First-principles data

1. hexagonal antiperovskite Ba<sub>3</sub>BiN, neutral missing N atom (v<sub>N</sub>): r2SCAN+rVV10 change in net magnetic moment per vacancy 0.00 Bohr magnetons